First-principles data

At the r2SCAN+rVV10 level, tetragonal intermetallic NaAuGa3 (space group No. 107) shows a shear modulus of 17 GPa and an E-modulus of 46 GPa.
At the DFT-r2SCAN level, orthorhombic scandium platinum germanide Sc2PtGe (space group No. 38) shows a shear modulus of 54 GPa and an E-modulus of 141 GPa.
At the DFT-r2SCAN level, tetragonal intermetallic SrAg9Ga2 (space group No. 141) shows a shear modulus of 18 GPa and an E-modulus of 51 GPa.
At the DFT-r2SCAN level, orthorhombic intermetallic Sc12MgCo5 (space group No. 71) shows a shear modulus of 28 GPa and an E-modulus of 73 GPa.
According to r2SCAN+rVV10, hexagonal intermetallic Ca2Mg3Al (space group No. 194) has a shear modulus of 30 GPa and an E-modulus of 71 GPa.
At the DFT-r2SCAN level, orthorhombic scandium oxide Sc4O (space group No. 64) shows a shear modulus of 41 GPa and an E-modulus of 106 GPa.
At the DFT-r2SCAN level, Mn2Pd3 (space group Cmmm) shows a shear modulus of 65 GPa and an E-modulus of 171 GPa.
At the r2SCAN+rVV10 level, rhombohedral zinc beryllium sulfide Zn3BeS4 (space group No. 160) shows a shear modulus of 39 GPa and an E-modulus of 102 GPa.
At the r2SCAN+rVV10 level, trigonal mercury manganese bromide Hg2MnBr6 (space group No. 162) shows a shear modulus of 8 GPa and an E-modulus of 21 GPa.
At the DFT-r2SCAN level, CoRh2O4 (space group Fd-3m) shows a shear modulus of 63 GPa and an E-modulus of 170 GPa.
At the DFT-r2SCAN level, orthorhombic Cd3Zn2TeSe4 (space group No. 44) shows a shear modulus of 19 GPa and an E-modulus of 52 GPa.
According to r2SCAN+rVV10, CuAu-ordered In0.5Ga0.5Sb has a shear modulus of 27 GPa and an E-modulus of 69 GPa.